Simulation summary

Crystal, Space group, Method, Calculated minimum direct band gap [eV]
Li3NbS4, P-43m, hybrid DFT (HSE06), 3.35